First-principles data

Formula  Space group  Case  Method  Remark  Surface energy per unit area [J m⁻²]  experimental value
SnPb2S3 (100) surface  Immm  8.3 Å film  DFT (LDA)  -  0.40  -
tetragonal CrB  I41/amd  (110) surface, 4.1 Å film  SevenNet-0 (machine-learned potential)  -  3.58  -
W3Mo2Si10 (001) surface  Fmmm  11.3 Å film  MACE-MPA-0 (machine-learned potential)  -  2.16  -
moganite (SiO2)  -  (001) slab, 13.7 Å film  DFT (LDA)  doubtful: it includes the strain energy of another functional's geometry  2.33  SiO2 (amorphous): mean surface energy 0.259 J/m² (296 K, surface enthalpy, dried precipitated silica gel, heat of solution calorimetry)
Nb (110) surface  Im-3m  14.0 Å film  DFT (PBEsol)  doubtful: it includes the strain energy of another functional's geometry  2.29  Nb (Im-3m): mean surface energy 2.1 J/m² (high temperature, near melting point)
Y2Sc2InN5 (110) surface  I4/mmm  7.1 Å film  PET-MAD-S 1.6 (machine-learned potential)  -  1.10  -
MnCoPd2  Pmmm  (110) surface, 6.7 Å film  PET-OMat-S (machine-learned potential)  -  1.46  -
Li2Sr2CTe (100) surface  Pmn21  8.2 Å film  DFT (LDA)  doubtful: it includes the strain energy of another functional's geometry  0.54  -
Mn2AlSb (001) surface  P21  4.9 Å film  DFT (PBE)  -  0.92  -
CrHf2CN2  P3m1  (11-20) surface, 7.9 Å film  DFT (PBEsol)  -  3.11  -
NbW (100) surface  Cmmm  6.4 Å film  WC  -  3.87  -
RbF (001) surface  Fm-3m  8.2 Å film  LAK  doubtful: it includes the strain energy of another functional's geometry  0.22  -
vacancy-ordered double perovskite Cs2WCl6 (111) surface  -  12.2 Å film  DFT (r2SCAN)  doubtful: it includes the strain energy of another functional's geometry  0.09  -
MgZnO2  R3m  (11-20) surface, 6.5 Å film  PET-OMat-S (machine-learned potential)  -  1.11  -
TiGeO4 (010) surface  Cmmm  9.6 Å film  DFT (LDA)  doubtful: it includes the strain energy of another functional's geometry  1.42  -
anhydrite (CaSO4)  Cmcm  (001) surface, 10.5 Å film  PET-OMAD-S (machine-learned potential)  -  0.35  -
Pb2SSe (100) surface  P4/nmm  8.6 Å film  LDA (VWN)  doubtful: it includes the strain energy of another functional's geometry  0.41  -
Ba2GeSi (010) surface  Amm2  7.5 Å film  DFT (PBEsol)  -  0.86  -
AlPO4 (001) surface  P21  9.0 Å film  SevenNet-l3i5 (machine-learned potential)  -  0.89  -
TaNi2  I4/mmm  (001) surface, 7.8 Å film  DFT (PBEsol)  -  2.77  -
Ta3Ti (110) surface  Fm-3m  9.3 Å film  optB88-vdW  doubtful: it includes the strain energy of another functional's geometry  2.41  -
cubic BSb (110) surface  -  3.7 Å film  RPBE  -  0.78  -
Nb2RuPt (110) surface  P4/mmm  6.0 Å film  DFT (PBEsol)  -  2.61  -
YAuZn4  P6/mmm  (11-20) surface, 6.6 Å film  PET-OMAD-S (machine-learned potential)  -  1.13  -